Simulation summary

crystal	symmetry	theory	result
Ga5P2AsSb2	Imm2	r2SCAN+rVV10	me* 0.08 m0
Cu3In	I4/mmm	r²SCAN	density of states N(E) averaged over approximately EF ± 0.4 eV 0.270 states/eV per atom